| formula | system | functional | remark | initial-state O 1s binding-energy shift (relative to its element's mean in the defect-free film) [eV] | initial-state O 1s binding-energy shift (relative to the same atom without the defect) [eV] |
|---|---|---|---|---|---|
| InGaZnO4 in a low-density amorphous state at 5.24 g/cm³ | O atom (bonded to 1 In, 1 Ga and 1 Zn; to 2 In, 1 Ga and 1 Zn without the defect; 2.82 Å from the defect) at an O vacancy holding two H (charge 0; as two H on metals; the missing O was bonded to 2 In and 1 Ga; nearest metals Ga at 1.8 Å, In at 2.3 Å, In at 2.4 Å, Ga at 3.2 Å and Ga at 3.4 Å) | r2SCAN | not checked against measurements; a learned potential made the glass; with the core hole its sign may differ | 0.39 | -0.14 |